At the PBEsol level, magnesium metavanadate in #12 (+0.8% uniaxial strain along [100]) (remark: doubtful) shows a mean electron mass of 2.72 m_e.
According to vdW-DF-C09, InSb3S6 in #160 (+6.75% shear strain between [11-20] and [1-100]) has a mean electron mass of 0.25 m_e.
At the PBE level, Ga3YO6 in #146 shows a mean electron mass of 0.28 m_e.
According to PBEsol, Ta2AlScO8 in #3 has a mean electron mass of 1.82 m_e.
According to rev-vdW-DF2, ZrSiC2 in P3m1 (remark: doubtful) has a mean electron mass of 0.79 m_e.
According to AM05, CSiO4 in F-43m has a mean electron mass of 1.07 m_e.
At the LDA level, LaAgO2 in #166 (on the lattice of KLaO2) shows a mean electron mass of 0.36 m_e.
According to mBJ, TiHfSr2O6 in #123 has a mean electron mass of 0.95 m_e.
According to PBE, PbZrO2Se in P4mm (-2% biaxial strain in the (100) plane) (remark: doubtful) has a mean electron mass of 0.67 m_e.
At the AM05 level, ZnMgO2 in #6 shows a mean electron mass of 0.27 m_e.
At the PBEsol+D3(BJ) level, Ga5AlN6 in Cm (+4.5% biaxial strain in the (100) plane, other dimensions held) shows a mean electron mass of 0.13 m_e.
At the PBE level, ScBN2 in P3m1 (remark: doubtful) shows a mean electron mass of 0.92 m_e.
According to r²SCAN+D3(BJ), SnAl2Zn3O8 in #8 (on the lattice of Cd3Al2SnO8) has a mean electron mass of 0.26 m_e.
At the PBEsol level, CSi3O8 in P3m1 shows a mean electron mass of 0.61 m_e.
At the r²SCAN+rVV10 level, Mo2VTaO11 in #160 shows a mean electron mass of 0.87 m_e.
According to GFN1-xTB (tight binding), TiSi4C5 in R3m (-2% biaxial strain in the (0001) plane) has a mean electron mass of 1.84 m_e.